{"compound": "LiIn3Sb2Te2", "space_group": "P-4m2", "method": "SevenNet-0 (machine-learned potential)", "incompressibility [GPa]": 27}
{"compound": "PbB₂GeO₆", "space_group": "R3̄", "method": "DFT (PBEsol)", "incompressibility [GPa]": 131}